Computed values

Crystal, Space group, Theory, Remark, Result
LiCoB₄, Cmmm, r2SCAN meta-GGA, -, calculated density 3.73 g/cm³; cohesive energy 5.32 eV/atom; density of states at the Fermi energy 0.281 per eV per atom
ordered BeTe₀.₅Se₀.₅, P4̄m2, r2SCAN+rVV10, -, calculated density 4.74 g/cm³; signed distance to the hull of all other phases (positive above) 42 meV/atom; cohesive energy 3.91 eV/atom
LaBiTeO₆, P2₁2₁2₁, r2SCAN meta-GGA, -, calculated density 7.07 g/cm³; cohesive energy 4.82 eV/atom
cubic spinel AgIn₅S₈, F4̄3m, r2SCAN meta-GGA, -, cell volume per atom 23.0 A^3/atom
Cu₂Ti₃Nb₂O₁₂, P2₁/c, HSE06 hybrid DFT, without LO-TO splitting, ω_max(Γ) 944 cm^-1
Hf3Co, Cmcm, r2SCAN meta-GGA, -, incompressibility 118 GPa
TaMo₄N₃, P6̄m2, r2SCAN meta-GGA, -, cell volume per atom 11.7 A^3/atom
Na₂LiMgB₆C₆, Cm, r2SCAN meta-GGA, -, "spread of SC gap Δ(k) over the FS, r2SCAN 181 %; clean-limit coherence length (r2SCAN) 9 nm; London magnetic penetration depth of the defect-free crystal from r2SCAN 86 nm; r2SCAN product λ⟨ω²⟩ of EPC constant and mean square phonon frequency 5410 meV²; logarithmic moment ω_log of the Eliashberg spectral function at the r2SCAN level 59.0 meV"
Ta₂Nb₄C₅N, C2/m, r2SCAN meta-GGA, -, calculated density 10.02 g/cm³; signed distance to the hull of all other phases (positive above) 37 meV/atom; cohesive energy 7.79 eV/atom; density of states at the Fermi energy 0.31 per eV per atom
Ca₂HfSnN₄, R3̄m, r2SCAN+rVV10, -, G 125 GPa; Young's modulus E 302 GPa
Ca₄FeAl₅Si₆O₂₄(OH)₂, Pm, r2SCAN+U, -, calculated density 3.41 g/cm³; signed distance to the hull of all other phases (positive above) 2 meV/atom
Sb2Te, P-3m1, G0W0 from r2SCAN, -, "inelastic lifetime τ of 2 eV electrons in the G0W0 approximation 10.1 fs; electron λ_inel (2 eV, G₀W₀) 12.1 nm; electron λ_inel (5 eV, G₀W₀) 2.3 nm; G0W0 quasiparticle lifetime of holes 2 eV below the Fermi level 6.0 fs; inelastic mean free path (IMFP) of 2 eV holes from G₀W₀ 6.8 nm"